Calculated properties

transition-state theory on rev-vdW-DF2//r2SCAN+rVV10 gives the reaction O-H* + InCp → O-In* + CpH (InCp = (cyclopentadienyl)indium) at a full inhibitor layer of (dimethylamino)trimethylsilane (bound by SiMe3(NMe2) + H* → SiC3H9* + C2H7N; 2.8 per nm²), less one molecule per cell, on amorphous SiO2 with 4.1 OH per nm² (1.45 nm² cell, gas at 10 Pa) (remark: not checked against measurements; one patch of a glass that a learned potential made; the slab has a lower form; with estimated vibrations) a log10 of net reaction events per site per second at 150 °C, disregarding competing reactions of -2.5, a log10 of net reaction events per site per second at 250 °C, disregarding competing reactions of -1.9 and a log10 of net reaction events per site per second at 350 °C, disregarding competing reactions of -1.5.
transition-state theory on rev-vdW-DF2//r2SCAN+rVV10 gives the reaction GaMe3 → GaMe2* + Me* (GaMe3 = trimethylgallium) at a full inhibitor layer of butanethiol (bound by BuSH → C4H9S* + ½ H2; 5.9 per nm²), less one molecule per cell, on clean (110) facet of Mo (supercell area 1.54 nm², p_gas = 10 Pa) (remark: not checked against measurements; from a constrained structure, not a true saddle; the product can fall back, so it assumes a further step that takes 1 s; the top may be a constrained point on the way into the layer; with estimated vibrations) a log10 of net reaction events per site per second at 150 °C, disregarding competing reactions of -7.0, a log10 of net reaction events per site per second at 250 °C, disregarding competing reactions of -8.3 and a log10 of net reaction events per site per second at 350 °C, disregarding competing reactions of -9.3.
transition-state theory on rev-vdW-DF2//r2SCAN+rVV10 predicts that the reaction Mo(MeCp)(CO)2(NO) → Mo(MeCp)(CO)(NO)* + CO (Mo(MeCp)(CO)2(NO) = dicarbonyl(methylcyclopentadienyl)(nitrosyl)molybdenum) at a full inhibitor layer of acetic acid (bound by AcOH + NH2* → C2H3O2* + NH3; 4.3 per nm²) on amorphous Si₃N₄ surface with 4.3 NH₂ nm⁻² and 4.3 NH nm⁻² (supercell area 1.16 nm², p_gas = 10 Pa) (remark: not checked against measurements; an unconfirmed saddle; its edge-sharing tetrahedra may be unusually reactive; one patch of a glass that a learned potential made; the slab has a lower form; with estimated vibrations) has a log10 of net reaction events per site per second at 150 °C, disregarding competing reactions of -26.4, a log10 of net reaction events per site per second at 250 °C, disregarding competing reactions of -21.7 and a log10 of net reaction events per site per second at 350 °C, disregarding competing reactions of -18.5.
transition-state theory on rev-vdW-DF2//r2SCAN+rVV10 gives the reaction O-H* + Ru(C6H6)(chd) → O-Ru(C6H6)(chd·H)* (Ru(C6H6)(chd) = (benzene)(1,3-cyclohexadiene)ruthenium) on a-TiO₂ with a surface OH coverage of 4.1 per nm² (supercell area 1.46 nm², p_gas = 10 Pa) (remark: this method missed its lab check on sticking probabilities; a lower path may exist; one patch of a glass that a learned potential made; the product can fall back, so it assumes a further step that takes 1 s) a log10 of net reaction events per site per second at 150 °C, disregarding competing reactions of -2.1, a log10 of net reaction events per site per second at 250 °C, disregarding competing reactions of -4.7, a log10 of net reaction events per site per second at 350 °C, disregarding competing reactions of -6.4 and a log10 of net reaction events per site per second at 450 °C, disregarding competing reactions of -7.7.
transition-state theory on rev-vdW-DF2//r2SCAN+rVV10 predicts that the reaction HfCl4 → HfCl3* + Cl* at a full inhibitor layer of acetic acid (bound by AcOH → C2H3O2* + ½ H2; 6.7 per nm²) on clean (111) facet of Cu (supercell area 1.48 nm², p_gas = 10 Pa) (remark: not checked against measurements; from a constrained structure, not a true saddle; the inhibitors move aside, over an unknown barrier; the top may be a constrained point on the way into the layer; with estimated vibrations) has a log10 of net reaction events per site per second at 150 °C, disregarding competing reactions of 4.0, a log10 of net reaction events per site per second at 250 °C, disregarding competing reactions of 2.9 and a log10 of net reaction events per site per second at 350 °C, disregarding competing reactions of 0.6.
transition-state theory on optB88-vdW//r2SCAN+rVV10 predicts that the reaction [C5H13O2Si]* + Ru(tmm)(CO)3 → [C5H13O2Si]Ru(tmm)(CO)2* + CO (Ru(tmm)(CO)3 = tricarbonyl(trimethylenemethane)ruthenium) at a full inhibitor layer of trimethoxy(propyl)silane (bound by Si(nPr)(OMe)3 + H* → SiC5H13O2* + CH4O; 2.5 per nm²) on a-HfO₂ with a surface OH coverage of 6.7 per nm² (supercell area 1.19 nm², p_gas = 10 Pa) (remark: not checked against measurements; one patch of a glass that a learned potential made; with estimated vibrations) has a log10 of net reaction events per site per second at 150 °C, disregarding competing reactions of -13.9, a log10 of net reaction events per site per second at 250 °C, disregarding competing reactions of -11.3 and a log10 of net reaction events per site per second at 350 °C, disregarding competing reactions of -9.6.
transition-state theory on optB88-vdW//r2SCAN+rVV10 gives the reaction O-H* + SiH3Cl → O-SiH3* + HCl on a-Al₂O₃ with a surface OH coverage of 7.2 per nm² (supercell area 1.11 nm², p_gas = 10 Pa) (remark: r2SCAN+rVV10 missed its lab check on sticking probabilities; a higher saddle may lie on the way; includes a surface proton's move; one patch of a glass that a learned potential made; other bonds change too; the saddle may be that of another motion; the slab has a lower form) a log10 of net reaction events per site per second at 150 °C, disregarding competing reactions of 2.0, a log10 of net reaction events per site per second at 250 °C, disregarding competing reactions of 1.5, a log10 of net reaction events per site per second at 350 °C, disregarding competing reactions of 1.3 and a log10 of net reaction events per site per second at 450 °C, disregarding competing reactions of 1.1.
transition-state theory on r2SCAN+rVV10 predicts that the reaction Ti(NMe2)4 → Ti(NMe2)3* + NMe2* (Ti(NMe2)4 = tetrakis(dimethylamido)titanium) at a full inhibitor layer of aniline (bound by aniline → C6H6N* + ½ H2; 1.9 per nm²) on clean (0001) facet of Ru (supercell area 1.57 nm², p_gas = 10 Pa) (remark: not checked against measurements; from a constrained structure, not a true saddle; the product can fall back, so it assumes a further step that takes 1 s; with estimated vibrations) has a log10 of net reaction events per site per second at 150 °C, disregarding competing reactions of -11.1, a log10 of net reaction events per site per second at 250 °C, disregarding competing reactions of -12.9 and a log10 of net reaction events per site per second at 350 °C, disregarding competing reactions of -14.0.
transition-state theory on optB88-vdW//r2SCAN+rVV10 predicts that the reaction [C2H3O2]* + Mo(NtBu)2(NMe2)2 → NMe2* + [C2H3O2]Mo(NtBu)2(NMe2)* (Mo(NtBu)2(NMe2)2 = bis(tert-butylimido)bis(dimethylamido)molybdenum) at a full inhibitor layer of acetic acid (bound by AcOH → C2H3O2* + ½ H2; 7.4 per nm²) on bare W(110) (1.48 nm² cell, gas at 10 Pa) (remark: not checked against measurements; from a constrained structure, not a true saddle; the final products' energy is unknown; with estimated vibrations) has a log10 of net reaction events per site per second at 150 °C, disregarding competing reactions of -80.4, a log10 of net reaction events per site per second at 250 °C, disregarding competing reactions of -66.3 and a log10 of net reaction events per site per second at 350 °C, disregarding competing reactions of -56.7.
transition-state theory on r2SCAN+rVV10 gives the reaction InMe3 → C3H8In* + H* (by C-H scission, with the H going to the surface's N; InMe3 = trimethylindium) on clean TiN (100) facet (supercell area 1.16 nm², p_gas = 10 Pa) (remark: this method missed its lab check on sticking probabilities; the product can fall back, so it assumes a further step that takes 1 s; with estimated vibrations) a log10 of net reaction events per site per second at 150 °C, disregarding competing reactions of -14.8, a log10 of net reaction events per site per second at 250 °C, disregarding competing reactions of -12.6, a log10 of net reaction events per site per second at 350 °C, disregarding competing reactions of -12.8 and a log10 of net reaction events per site per second at 450 °C, disregarding competing reactions of -13.0.
transition-state theory on optB88-vdW//r2SCAN+rVV10 gives the reaction MoO2Cl2 → MoO2Cl* + Cl* at a full inhibitor layer of bis(dimethylamino)dimethylsilane (bound by SiMe2(NMe2)2 → SiC6H17N2* + ½ H2; 1.2 per nm²) on clean (111) facet of Pt (supercell area 1.67 nm², p_gas = 10 Pa) (remark: not checked against measurements; from a constrained structure, not a true saddle; the product can fall back, so it assumes a further step that takes 1 s; with estimated vibrations) a log10 of net reaction events per site per second at 250 °C, disregarding competing reactions of 4.2, a log10 of net reaction events per site per second at 400 °C, disregarding competing reactions of 2.0 and a log10 of net reaction events per site per second at 550 °C, disregarding competing reactions of -0.7.
transition-state theory on r2SCAN+rVV10 predicts that the reaction SiH3Cl → SiH3* + Cl* on bare Si0.5Ge0.5(100), with buckled dimers (p(2×2)) (1.22 nm² cell, gas at 10 Pa) (remark: this method missed its lab check on sticking probabilities; a by-product's leaving isn't counted; a lower path may exist; no saddle was found; one random arrangement of the alloy; the product can fall back, so it assumes a further step that takes 1 s) has a log10 of net reaction events per site per second at 150 °C, disregarding competing reactions of 4.5, a log10 of net reaction events per site per second at 250 °C, disregarding competing reactions of 4.1, a log10 of net reaction events per site per second at 350 °C, disregarding competing reactions of 2.0 and a log10 of net reaction events per site per second at 450 °C, disregarding competing reactions of 0.2.